First-principles data

Within PBEsol, a Ru cluster with 5 atoms on θ-TaN(0001), the next N sites being fully occupied by NH (lowest-energy geometry found, no chemical reaction with the support) (remark: the same calculation in r2SCAN+rVV10 missed its lab check; the intact adatom is only metastable; rests on an intact structure that is metastable against reacting with the surface; an idealized termination) is found to have an E_b/n relative to isolated adatoms (positive = attractive) of 1.23 eV and a dissociation energy for loss of one atom as an isolated adatom of 2.61 eV. Within PBEsol, an adsorbed Sb6 cluster on the basal plane of monolayer 1T-PtSe2 (lowest-energy geometry found, no chemical reaction with the support) (remark: the same calculation in r2SCAN+rVV10 missed its lab check; the intact adatom is only metastable; a cluster changed between flat and heaped in this method; the flat form isn't level) is found to have an E_b/n relative to isolated adatoms (positive = attractive) of 1.83 eV and a dissociation energy for loss of one atom as an isolated adatom of 2.30 eV. Pt_4/TiO2(110) (rutile, clean surface) (lowest-energy geometry found, no chemical reaction with the support) was studied in rev-vdW-DF2 (remark: the same calculation in r2SCAN+rVV10 missed its lab check; depends on the slab's thickness), where its E_b/n relative to isolated adatoms (positive = attractive) equals 1.48 eV, its dissociation energy for loss of one atom as an isolated adatom equals 2.05 eV, its energy per metal atom referenced to the bulk phase of the metal equals 1.90 eV and its dissociation energy into adsorbed 2-atom and 2-atom clusters equals 3.28 eV. Within HSE06+D3(BJ)//r2SCAN+rVV10, Zn6 cluster adsorbed on monolayer WS2 (lowest-energy geometry found, no chemical reaction with the support) (remark: the same calculation in r2SCAN+rVV10 missed its lab check; a larger cell may hold a lower, longer shape) is found to have an E_b/n relative to isolated adatoms (positive = attractive) of 0.18 eV, a cluster binding energy per atom with respect to atoms in vacuum (> 0 if bound) of 0.57 eV and a dissociation energy into adsorbed 4-atom and 2-atom clusters of 0.89 eV. Zn_6 cluster on the clean RuO2(110) surface (lowest-energy geometry found, no chemical reaction with the support) was studied in r2SCAN+rVV10 (remark: this method missed its lab check; the slab's magnetism may be an artefact; a cluster changed between flat and heaped in this method), where its E_b/n relative to isolated adatoms (positive = attractive) equals 0.60 eV, its dissociation energy for loss of one atom as an isolated adatom equals 0.66 eV, its energy per metal atom referenced to the bulk phase of the metal equals -0.19 eV, its cluster binding energy per atom with respect to atoms in vacuum (> 0 if bound) equals 1.88 eV, its dissociation energy into adsorbed 4-atom and 2-atom clusters equals -0.11 eV and its dissociation energy into adsorbed 3-atom and 3-atom clusters equals 0.49 eV. Within PBEsol, an adsorbed Co5 cluster on an α-cristobalite SiO2(101) slab with areal densities of 2.4 nm⁻² for OSi(CH3)3 and 2.4 nm⁻² for OH (lowest-energy geometry found, no chemical reaction with the support) (remark: the same calculation in r2SCAN+rVV10 missed its lab check; may include a change of the surface itself; an atom lies within the surface; rests on an intact structure that is metastable against reacting with the surface) is found to have an E_b/n relative to isolated adatoms (positive = attractive) of 2.51 eV, a dissociation energy for loss of one atom as an isolated adatom of 2.72 eV, an energy per metal atom referenced to the bulk phase of the metal of 2.62 eV, a cluster binding energy per atom with respect to atoms in vacuum (> 0 if bound) of 3.20 eV and a dissociation energy into adsorbed 3-atom and 2-atom clusters of 3.15 eV. Within rev-vdW-DF2, In_4 cluster on the clean GaAs(110) surface (lowest-energy geometry found, no chemical reaction with the support) (remark: the same calculation in r2SCAN+rVV10 missed its lab check; the flat form isn't level) is found to have an E_b/n relative to isolated adatoms (positive = attractive) of 0.27 eV, a dissociation energy for loss of one atom as an isolated adatom of 0.50 eV, a cluster binding energy per atom with respect to atoms in vacuum (> 0 if bound) of 2.18 eV and a dissociation energy into adsorbed 2-atom and 2-atom clusters of 0.47 eV. Within r2SCAN+rVV10, a 2-atom Mn cluster on β-Si3N4(10-10) with 4.5 NH2 and 4.5 NH per nm² (lowest form found, unreacted with the surface) (remark: this method missed its lab check) is found to have an E_b/n relative to isolated adatoms (positive = attractive) of 0.34 eV, a dissociation energy for loss of one atom as an isolated adatom of 0.69 eV and a cluster binding energy per atom with respect to atoms in vacuum (> 0 if bound) of 1.00 eV. a 4-atom Ag cluster on Rh(111) (lowest form found, unreacted with the surface) was studied in r2SCAN+rVV10 (remark: this method missed its lab check; the slab's magnetism may be an artefact), where its E_b/n relative to isolated adatoms (positive = attractive) equals 0.21 eV, its dissociation energy for loss of one atom as an isolated adatom equals 0.32 eV, its energy per metal atom referenced to the bulk phase of the metal equals 0.09 eV, its cluster binding energy per atom with respect to atoms in vacuum (> 0 if bound) equals 3.08 eV and its dissociation energy into adsorbed 2-atom and 2-atom clusters equals 0.50 eV. a 6-atom Mn cluster on a free monolayer of MoS2, with one top S in 16 missing (lowest form found, unreacted with the surface) was studied in r2SCAN+rVV10 (remark: this method missed its lab check; each separated part has a vacancy of its own), where its E_b/n relative to isolated adatoms (positive = attractive) equals -1.08 eV and its dissociation energy into adsorbed 4-atom and 2-atom clusters equals -0.46 eV. Within PBEsol, the m-WO3(001)-supported W_3 cluster (bare support) (lowest-energy geometry found, no chemical reaction with the support) (remark: the same calculation in r2SCAN+rVV10 missed its lab check; may include a change of the surface itself; an atom lies within the surface; includes the cost of raising sunken adatoms to the surface; rests on an intact structure that is metastable against reacting with the surface; the flat form may be barely stable, or a saddle; the flat form isn't level) is found to have an E_b/n relative to isolated adatoms (positive = attractive) of -0.45 eV and a dissociation energy for loss of one atom as an isolated adatom of -0.37 eV. Fe_2 on F-terminated TiN(111), F filling every site of the next N layer (lowest-energy geometry found, no chemical reaction with the support) was studied in RPBE (remark: the same calculation in r2SCAN+rVV10 missed its lab check; rests on an intact structure that is metastable against reacting with the surface; a cluster changed between flat and heaped in this method; an idealized termination), where its E_b/n relative to isolated adatoms (positive = attractive) equals 0.83 eV, its dissociation energy for loss of one atom as an isolated adatom equals 1.66 eV, its energy per metal atom referenced to the bulk phase of the metal equals 3.09 eV and its cluster binding energy per atom with respect to atoms in vacuum (> 0 if bound) equals 1.18 eV. the m-ZrO2(-111)-supported Mo_6 cluster (bare support) (lowest-energy geometry found, no chemical reaction with the support) was studied in HSE06+D3(BJ)//r2SCAN+rVV10 (remark: the same calculation in r2SCAN+rVV10 missed its lab check; rests on an intact structure that is metastable against reacting with the surface), where its E_b/n relative to isolated adatoms (positive = attractive) equals 2.25 eV. Within PBEsol, an adsorbed Sn6 cluster on fully H-capped 4H-SiC(0001) (one Si–H bond per top-layer Si) (lowest-energy geometry found, no chemical reaction with the support) (remark: the same calculation in r2SCAN+rVV10 missed its lab check) is found to have an E_b/n relative to isolated adatoms (positive = attractive) of 2.43 eV, a dissociation energy for loss of one atom as an isolated adatom of 3.33 eV, a dissociation energy into adsorbed 4-atom and 2-atom clusters of 4.31 eV and a dissociation energy into adsorbed 3-atom and 3-atom clusters of 5.01 eV. Mn_2/Si(100)-p(2×2), clean, asymmetric dimers (lowest-energy geometry found, no chemical reaction with the support) was studied in rev-vdW-DF2 (remark: the same calculation in r2SCAN+rVV10 missed its lab check; the intact adatom is only metastable), where its E_b/n relative to isolated adatoms (positive = attractive) equals 0.12 eV and its dissociation energy for loss of one atom as an isolated adatom equals 0.24 eV. a 2-atom Pd cluster on Pt(111) (lowest form found, unreacted with the surface) was studied in RPBE (remark: the same calculation in r2SCAN+rVV10 missed its lab check), where its E_b/n relative to isolated adatoms (positive = attractive) equals 0.04 eV, its dissociation energy for loss of one atom as an isolated adatom equals 0.08 eV and its cluster binding energy per atom with respect to atoms in vacuum (> 0 if bound) equals 2.72 eV. Within RPBE, Mn_3 on clean C54 TiSi2(001) (lowest-energy geometry found, no chemical reaction with the support) (remark: the same calculation in r2SCAN+rVV10 missed its lab check; rests on an intact structure that is metastable against reacting with the surface; the thin slab distorts; the surface is metastable, as it has a lower form) is found to have an E_b/n relative to isolated adatoms (positive = attractive) of 0.54 eV, a dissociation energy for loss of one atom as an isolated adatom of 0.88 eV and a cluster binding energy per atom with respect to atoms in vacuum (> 0 if bound) of 2.71 eV. Sb_4/Ge(100)-p(2×2), clean, asymmetric dimers (lowest-energy geometry found, no chemical reaction with the support) was studied in rev-vdW-DF2 (remark: the same calculation in r2SCAN+rVV10 missed its lab check; may include a change of the surface itself; the intact adatom is only metastable), where its E_b/n relative to isolated adatoms (positive = attractive) equals 0.42 eV and its dissociation energy for loss of one atom as an isolated adatom equals 0.98 eV. a 4-atom Re cluster on monolayer MoTe2 (lowest form found, unreacted with the surface) was studied in r2SCAN+rVV10 (remark: this method missed its lab check; an atom lies within the surface; includes the cost of raising sunken adatoms to the surface; rests on an intact structure that is metastable against reacting with the surface), where its E_b/n relative to isolated adatoms (positive = attractive) equals -0.73 eV and its dissociation energy for loss of one atom as an isolated adatom equals 0.88 eV. a 2-atom Co cluster on bare IrO2(110) (lowest form found, unreacted with the surface) was studied in r2SCAN+rVV10 (remark: this method missed its lab check; may include a change of the surface itself; the thin slab distorts), where its E_b/n relative to isolated adatoms (positive = attractive) equals 0.31 eV and its dissociation energy for loss of one atom as an isolated adatom equals 0.62 eV. Within RPBE, a 5-atom Re cluster on Cu(100) (lowest form found, unreacted with the surface) (remark: the same calculation in r2SCAN+rVV10 missed its lab check) is found to have an E_b/n relative to isolated adatoms (positive = attractive) of 2.34 eV, a dissociation energy for loss of one atom as an isolated adatom of 2.58 eV, an energy per metal atom referenced to the bulk phase of the metal of 2.02 eV, a cluster binding energy per atom with respect to atoms in vacuum (> 0 if bound) of 5.02 eV and a dissociation energy into adsorbed 3-atom and 2-atom clusters of 4.12 eV. Within rev-vdW-DF2, the Pt_3 cluster on the clean wurtzite ZnO(10-10) surface (lowest-energy geometry found, no chemical reaction with the support) (remark: the same calculation in r2SCAN+rVV10 missed its lab check; the intact adatom is only metastable; rests on an intact structure that is metastable against reacting with the surface; the flat form isn't level) is found to have an E_b/n relative to isolated adatoms (positive = attractive) of 1.03 eV and a dissociation energy for loss of one atom as an isolated adatom of 2.06 eV. a 4-atom Co cluster on bare GaN(10-10) (lowest form found, unreacted with the surface) was studied in rev-vdW-DF2 (remark: the same calculation in r2SCAN+rVV10 missed its lab check; the intact adatom is only metastable; the flat form isn't level), where its E_b/n relative to isolated adatoms (positive = attractive) equals 0.87 eV and its dissociation energy for loss of one atom as an isolated adatom equals 0.94 eV. the Mn_2 cluster on the bare CoSi2(111) surface, Si-Co-Si trilayer termination (lowest-energy geometry found, no chemical reaction with the support) was studied in r2SCAN+rVV10 (remark: this method missed its lab check), where its E_b/n relative to isolated adatoms (positive = attractive) equals -0.74 eV, its dissociation energy for loss of one atom as an isolated adatom equals -1.47 eV and its cluster binding energy per atom with respect to atoms in vacuum (> 0 if bound) equals 3.82 eV.